reduced-density amorphous InGaZnO₄ (ρ = 5.24 g cm⁻³), In atom (bonded to 6 O; to 5 O without the defect; 2.60 Å from the defect) at interstitial H (charge +1; as a hydroxyl; nearest metals Ga at 2.3 Å, Zn at 2.6 Å, In at 2.6 Å, Zn at 3.1 Å and Zn at 3.4 Å); DFT (r2SCAN) (remark: such values missed their lab check, which had only other elements; a learned potential made the glass; the sign means little, as η is near 1); nuclear quadrupole interaction constant C_Q(¹¹⁵In): -218 MHz; electric field gradient asymmetry parameter: 0.92
amorphous In₂O₃ (a-In₂O₃), In atom (bonded to 5 O; 3.81 Å from the defect) at an O vacancy (charge +2; the missing O was bonded to 3 In; nearest metals In at 2.2 Å, In at 2.4 Å, In at 2.6 Å, In at 3.2 Å and In at 3.6 Å); DFT (r2SCAN) (remark: such values missed their lab check, which had only other elements; a learned potential made the glass; the sign means little, as η is near 1); nuclear quadrupole interaction constant C_Q(¹¹⁵In): -219 MHz; electric field gradient asymmetry parameter: 0.91
amorphous In-Ga oxide (In:Ga = 1:1), In atom (bonded to 5 O; 2.87 Å from the defect) at interstitial H (charge +1; as a hydroxyl; nearest metals Ga at 2.4 Å, In at 2.6 Å, In at 2.6 Å, In at 2.9 Å and In at 3.2 Å); DFT (r2SCAN) (remark: such values missed their lab check, which had only other elements; a learned potential made the glass); nuclear quadrupole interaction constant C_Q(¹¹⁵In): -183 MHz; electric field gradient asymmetry parameter: 0.79
amorphous indium gallium zinc oxide with an atomic ratio of In:Ga:Zn = 2:1:1, In atom (bonded to 6 O; 3.81 Å from the defect) at an O vacancy holding two H (charge +2; as one H on metal and a hydroxyl; the missing O was bonded to 1 In, 1 Ga and 1 Zn; nearest metals Ga at 1.8 Å, Zn at 2.1 Å, In at 2.1 Å, Ga at 3.0 Å and Zn at 3.6 Å); DFT (r2SCAN) (remark: such values missed their lab check, which had only other elements; a learned potential made the glass; includes a lasting rearrangement of the glass; the sign means little, as η is near 1); nuclear quadrupole interaction constant C_Q(¹¹⁵In): 88 MHz; electric field gradient asymmetry parameter: 0.97
amorphous In-Ga-Zn oxide (In:Ga:Zn = 5:1:3), In atom (bonded to 5 O; 2.52 Å from the defect) at interstitial H (charge -1; as a hydroxyl; nearest metals Zn at 2.4 Å, Zn at 2.5 Å, In at 2.5 Å, In at 2.9 Å and In at 3.3 Å); DFT (r2SCAN) (remark: such values missed their lab check, which had only other elements; a learned potential made the glass; it may ionize in a larger cell; metals trap two of the electrons, and in HSE06 such forms are almost never as stable as charge +1; includes a lasting rearrangement of the glass); nuclear quadrupole interaction constant C_Q(¹¹⁵In): 264 MHz; electric field gradient asymmetry parameter: 0.63
amorphous indium gallium zinc oxide with an atomic ratio of In:Ga:Zn = 10:1:1, In atom (bonded to 4 O; to 5 O without the defect; 2.14 Å from the defect) at an O vacancy holding one H (charge -1; as H on metal; the missing O was bonded to 3 In; nearest metals Ga at 1.6 Å, In at 2.1 Å, In at 2.1 Å, In at 2.2 Å and In at 3.9 Å); DFT (r2SCAN) (remark: such values missed their lab check, which had only other elements; a learned potential made the glass; it may ionize in a larger cell; metals trap two of the electrons, and in HSE06 such forms are almost never as stable as charge +1); nuclear quadrupole interaction constant C_Q(¹¹⁵In): 206 MHz; electric field gradient asymmetry parameter: 0.83
amorphous indium gallium zinc oxide with an atomic ratio of In:Ga:Zn = 2:1:2, In atom (bonded to 5 O at 2.09 to 2.27 Å), defect-free, quenched sample 1; r2SCAN with semicore states (remark: such values missed their lab check, which had only other elements; a learned potential made the glass); nuclear quadrupole interaction constant C_Q(¹¹⁵In): 330 MHz
amorphous indium gallium zinc oxide with an atomic ratio of In:Ga:Zn = 4:1:1, In atom (bonded to 5 O; 2.14 Å from the defect) at an O vacancy holding one H (charge -1; as H on metal; the missing O was bonded to 2 In and 1 Ga; nearest metals In at 1.7 Å, In at 1.8 Å, In at 2.1 Å, In at 3.0 Å and In at 3.6 Å); LAK on r2SCAN geometries (remark: such values missed their lab check, which had only other elements; a learned potential made the glass; it may ionize in a larger cell; metals trap two of the electrons, and in HSE06 such forms are almost never as stable as charge +1); nuclear quadrupole interaction constant C_Q(¹¹⁵In): -197 MHz
amorphous indium gallium zinc oxide with an atomic ratio of In:Ga:Zn = 4:2:3, In atom (bonded to 5 O; 2.64 Å from the defect) at interstitial H (charge -1; as a hydroxyl; nearest metals Zn at 2.6 Å, In at 2.6 Å, In at 2.7 Å, Ga at 2.8 Å and Ga at 3.1 Å); LAK on r2SCAN geometries (remark: such values missed their lab check, which had only other elements; a learned potential made the glass; it may ionize in a larger cell; metals trap two of the electrons, and in HSE06 such forms are almost never as stable as charge +1); nuclear quadrupole interaction constant C_Q(¹¹⁵In): 193 MHz
amorphous indium gallium zinc oxide with an atomic ratio of In:Ga:Zn = 2:2:1, In atom (bonded to 6 O; 3.70 Å from the defect) at interstitial H (charge -1; as a hydroxyl; nearest metals Ga at 2.4 Å, Zn at 2.4 Å, Ga at 2.6 Å, In at 2.8 Å and Zn at 2.9 Å); DFT (r2SCAN) (remark: such values missed their lab check, which had only other elements; a learned potential made the glass; it may ionize in a larger cell; metals trap two of the electrons, and in HSE06 such forms are almost never as stable as charge +1; the sign means little, as η is near 1); nuclear quadrupole interaction constant C_Q(¹¹⁵In): -277 MHz; electric field gradient asymmetry parameter: 0.97
amorphous indium gallium zinc oxide with an atomic ratio of In:Ga:Zn = 1:3:2, In atom (bonded to 6 O at 2.10 to 2.30 Å), defect-free, quenched sample 5; LAK on r2SCAN geometries (remark: such values missed their lab check, which had only other elements; a learned potential made the glass); nuclear quadrupole interaction constant C_Q(¹¹⁵In): -147 MHz
amorphous indium gallium zinc oxide with an atomic ratio of In:Ga:Zn = 2:3:1, In atom (bonded to 6 O; 3.99 Å from the defect) at interstitial H (charge -1; as a hydroxyl; nearest metals Ga at 2.3 Å, Ga at 2.4 Å, Ga at 2.5 Å, In at 2.5 Å and In at 2.8 Å); DFT (r2SCAN) (remark: such values missed their lab check, which had only other elements; a learned potential made the glass; it may ionize in a larger cell; metals trap two of the electrons, and in HSE06 such forms are almost never as stable as charge +1; the sign means little, as η is near 1); nuclear quadrupole interaction constant C_Q(¹¹⁵In): 126 MHz; electric field gradient asymmetry parameter: 0.92
amorphous indium gallium zinc oxide with an atomic ratio of In:Ga:Zn = 5:1:6, In atom (bonded to 5 O; 3.11 Å from the defect) at an O vacancy holding two H (charge 0; as two H on metals; the missing O was bonded to 1 In and 3 Zn; nearest metals Zn at 1.9 Å, Zn at 1.9 Å, In at 2.1 Å, Zn at 2.2 Å and In at 3.6 Å); HSE06 on r2SCAN geometries (remark: such values missed their lab check, which had only other elements; a learned potential made the glass); nuclear quadrupole interaction constant C_Q(¹¹⁵In): 342 MHz
amorphous ternary oxide containing indium and gallium in a mole ratio of 3 to 1, In atom (bonded to 6 O at 2.06 to 2.45 Å), defect-free, quenched sample 2; DFT (r2SCAN) (remark: such values missed their lab check, which had only other elements; a learned potential made the glass); nuclear quadrupole interaction constant C_Q(¹¹⁵In): -201 MHz; electric field gradient asymmetry parameter: 0.89
amorphous ternary oxide containing indium and zinc in a mole ratio of 1 to 1, In atom (bonded to 6 O at 2.09 to 2.48 Å), defect-free, quenched sample 2; LAK on r2SCAN geometries (remark: such values missed their lab check, which had only other elements; a learned potential made the glass); nuclear quadrupole interaction constant C_Q(¹¹⁵In): 318 MHz
amorphous ternary oxide containing indium and zinc in a mole ratio of 1 to 3, In atom (bonded to 6 O at 2.16 to 2.23 Å), defect-free, quenched sample 2; HSE06 on r2SCAN geometries (remark: such values missed their lab check, which had only other elements; a learned potential made the glass); nuclear quadrupole interaction constant C_Q(¹¹⁵In): -121 MHz
amorphous indium gallium zinc oxide with an atomic ratio of In:Ga:Zn = 3:1:1, In atom (bonded to 5 O; 3.49 Å from the defect) at an O vacancy holding one H (charge -1; as H on metal; the missing O was bonded to 2 In and 2 Zn; nearest metals Ga at 1.6 Å, In at 1.6 Å, Zn at 2.1 Å, Ga at 3.2 Å and Zn at 3.4 Å); HSE06 on r2SCAN geometries (remark: such values missed their lab check, which had only other elements; a learned potential made the glass; it may ionize in a larger cell; metals trap two of the electrons, and in HSE06 such forms are almost never as stable as charge +1); nuclear quadrupole interaction constant C_Q(¹¹⁵In): 195 MHz
amorphous ternary oxide containing indium and zinc in a mole ratio of 5 to 1, In atom (bonded to 6 O; 3.50 Å from the defect) at interstitial H (charge -1; as H on metal; nearest metals Zn at 1.6 Å, In at 1.9 Å, In at 2.9 Å, Zn at 3.1 Å and In at 3.5 Å); HSE06 on r2SCAN geometries (remark: such values missed their lab check, which had only other elements; a learned potential made the glass; usually not the lowest form at this charge); nuclear quadrupole interaction constant C_Q(¹¹⁵In): 267 MHz